First-principles data

According to GGA-PBEsol, pyrargyrite Ag3SbS3 (R3c) has a cell length a of 10.64 Å, a cell length c of 9.116 Å, a ρ of 6.040 g/cm^3 and an average distance from each atom to its closest neighbor of 2.418 Å. In experiments on it, a = 11.06, c = 8.73 Å (pyrargyrite) and the density is 5.76 g/cm³ (pyrargyrite, natural mineral, specific gravity).